Computed values

According to r²SCAN+U, Mn₂SrO₆ [P3̄1m, trigonal] has a ⟨ε2^inter⟩ (800–2500 nm) of 6.0.

According to r²SCAN, TiPd5Au2 [I4/mmm] has a ⟨ε2^inter⟩ (800–2500 nm) of 54.

According to r²SCAN, In₃Y₂ [Cmce, orthorhombic] has a ⟨ε2^inter⟩ (800–2500 nm) of 26.

At the r²SCAN level, ordered Hf₀.₅Ti₀.₅TaB₂ [Pmm2, orthorhombic] shows a ⟨ε2^inter⟩ (800–2500 nm) of 24.

At the r²SCAN level, La6RuRh2Pt [R3] shows a ⟨ε2^inter⟩ (800–2500 nm) of 31.

At the r²SCAN level, InAu₈Ag₄ [Pmm2, orthorhombic] shows a ⟨ε2^inter⟩ (800–2500 nm) of 39.

According to r²SCAN, Ru₅Hf₂SiB₂ [P4/mbm, tetragonal] has a ⟨ε2^inter⟩ (800–2500 nm) of 20.

At the r²SCAN+rVV10 level, NaTi3Bi5 [P6/mmm] shows a ⟨ε2^inter⟩ (800–2500 nm) of 23.

According to r²SCAN, Ni₂PrSb₂ [P4/nmm, tetragonal] has a ⟨ε2^inter⟩ (800–2500 nm) of 32.

According to r²SCAN, Sn₄PtY₂ [Amm2, orthorhombic] has a ⟨ε2^inter⟩ (800–2500 nm) of 27.

According to r²SCAN, Ta2MoB6 [P6/mmm] has a ⟨ε2^inter⟩ (800–2500 nm) of 74.

According to r²SCAN, ZnAuIrNb [P4mm, tetragonal] has a ⟨ε2^inter⟩ (800–2500 nm) of 33.

At the r²SCAN+rVV10 level, BiAu₂SrSb [P2₁/m, monoclinic] shows a ⟨ε2^inter⟩ (800–2500 nm) of 20.

According to r²SCAN, CoPtSn4 [P4/mmm] has a ⟨ε2^inter⟩ (800–2500 nm) of 25.

At the r²SCAN level, Al₆MoZr [P4/mmm, tetragonal] shows a ⟨ε2^inter⟩ (800–2500 nm) of 19.

At the r²SCAN level, Cu₄Pd₅W [P4/mmm, tetragonal] shows a ⟨ε2^inter⟩ (800–2500 nm) of 48.

At the r²SCAN level, AlZn₅Zr₆ [Immm, orthorhombic] shows a ⟨ε2^inter⟩ (800–2500 nm) of 26.

At the r²SCAN level, Sm3Os [Pnma] shows a ⟨ε2^inter⟩ (800–2500 nm) of 42.

According to r²SCAN, GaIn₅Rh₆ [Cmmm, orthorhombic] has a ⟨ε2^inter⟩ (800–2500 nm) of 20.

According to r²SCAN, Ga₃Zn₄La [P4/mmm, tetragonal] has a ⟨ε2^inter⟩ (800–2500 nm) of 30.

At the r²SCAN level, RuZr₆N [P1̄, triclinic] shows a ⟨ε2^inter⟩ (800–2500 nm) of 37.

At the r²SCAN level, Au₅PtSr₆ [Cmmm, orthorhombic] shows a ⟨ε2^inter⟩ (800–2500 nm) of 4.0.

According to r²SCAN+rVV10, Bi₃Sn₂Ba₃ [C2/m, monoclinic] has a ⟨ε2^inter⟩ (800–2500 nm) of 18.

According to r²SCAN, RuZr₃S₆ [R3̄, rhombohedral] has a ⟨ε2^inter⟩ (800–2500 nm) of 17.

According to r²SCAN, GaPd₁₄Sc [P4/mmm, tetragonal] has a ⟨ε2^inter⟩ (800–2500 nm) of 51.

According to r²SCAN, CuUAsN [P4/nmm, tetragonal] has a ⟨ε2^inter⟩ (800–2500 nm) of 21.

According to r²SCAN, AgCu₅Pd₄ [P4/mmm, tetragonal] has a ⟨ε2^inter⟩ (800–2500 nm) of 29.

According to r²SCAN, ordered NiIn₀.₅Al₀.₅ [P4/mmm, tetragonal] has a ⟨ε2^inter⟩ (800–2500 nm) of 5.0.

According to r²SCAN, ordered Ag₃In₀.₂₅Al₀.₇₅ [P4/mmm, tetragonal] has a ⟨ε2^inter⟩ (800–2500 nm) of 15.

At the r²SCAN level, Zn₂PtMg [Fm3̄m, cubic] shows a ⟨ε2^inter⟩ (800–2500 nm) of 17.

According to r²SCAN, ZnPd₁₄Hf [P4/mmm, tetragonal] has a ⟨ε2^inter⟩ (800–2500 nm) of 49.

According to r²SCAN, Cr₃MoV₄ [Pmmm, orthorhombic] has a ⟨ε2^inter⟩ (800–2500 nm) of 30.